Calculated properties

MgYPt6 in P4/mmm, tetragonal, neutral Pt antisite on the Y site, 32-atom simulation cell | r²SCAN | density of states within about 0.4 eV of the Fermi energy 0.780 states/eV per atom
HfZr2TaSe8 in C2/m, monoclinic, P substituting for Se (site 4 of 4), substitution level 1/16 | r2SCAN+D3(BJ) | density of states within about 0.4 eV of the Fermi energy 0.297 states/eV per atom
L12 CrPt3 in Pm-3m, Sn substituting for Cr, 1 in 8 | r2SCAN+rVV10 | density of states within about 0.4 eV of the Fermi energy 1.036 states/eV per atom | spin polarization ratio near the Fermi energy 48.75 % | largest on-site spin moment 3.207 μ_B
BaPtAl2 in R3m, neutral Ba vacancy, 32-atom cell | r2SCAN+SOC | density of states within about 0.4 eV of the Fermi energy 0.533 states/eV per atom
CaMgY2 in P4mm, tetragonal, neutral Y antisite on the Mg site, 32-atom simulation cell | PBEsol | density of states within about 0.4 eV of the Fermi energy 1.296 states/eV per atom
TaCo4Al3 in I4/mmm, tetragonal, Ga substituting for Al (site 2 of 2), substitution level 1/12 | r2SCAN+rVV10 | density of states within about 0.4 eV of the Fermi energy 0.335 states/eV per atom | spin polarization ratio near the Fermi energy 39.81 % | cell spin magnetic moment 9.292 μ_B | largest on-site spin moment 0.773 μ_B
YCu4Zn2 in I4/mmm, tetragonal, neutral Cu-site vacancy, 28-atom simulation cell | TM | density of states within about 0.4 eV of the Fermi energy 0.438 states/eV per atom
Cu4GaGe in Imma, orthorhombic, Pt substituting for Cu (next to 7 Cu, 4 Ga and 1 Ge), 12.5% Pt substitution | optB86b-vdW (remark: doubtful: the cells may differ in a second way, such as a distortion that only some of them made, so their differences needn't come from the stated change) | density of states within about 0.4 eV of the Fermi energy 0.253 states/eV per atom
Fe6Co2Pd3Ni in P4mm, tetragonal, Cu substituting for Co (site 2 of 2), 12.5% Cu substitution | r²SCAN | density of states within about 0.4 eV of the Fermi energy 0.607 states/eV per atom | spin polarization ratio near the Fermi energy -58.27 % | cell spin magnetic moment 90.55 μ_B | largest on-site spin moment 3.155 μ_B
Ga4Al2N3AsP2 in R3, rhombohedral | MS1 | density of states within about 0.4 eV of the Fermi energy 0.070 states/eV per atom
Zr3N2 in R-3c, rhombohedral | PBEsol | density of states within about 0.4 eV of the Fermi energy 0.484 states/eV per atom
Mg5Pd in P31m, Pt substituting for Pd, 1 in 12 | HISS | density of states within about 0.4 eV of the Fermi energy 0.320 states/eV per atom
fcc Ir in Fm-3m | optB88-vdW | density of states within about 0.4 eV of the Fermi energy 1.022 states/eV per atom
MgZr6N in P-1, triclinic, neutral Mg antisite on the Zr site (12-fold site), 24-atom simulation cell | PBEsol | density of states within about 0.4 eV of the Fermi energy 0.974 states/eV per atom
V7W6 in R-3m, rhombohedral | PBEsol | density of states within about 0.4 eV of the Fermi energy 0.867 states/eV per atom | arithmetic mean of the Voigt and Reuss shear moduli 96.98 GPa | Young's modulus (Voigt–Reuss–Hill average) 258.9 GPa | second-order elastic constant C11 393.9 GPa | second-order elastic constant C12 197.2 GPa | second-order elastic constant C13 187.8 GPa
CaCuO2 in P4/mmm | vdW-DF-cx | density of states within about 0.4 eV of the Fermi energy 0.193 states/eV per atom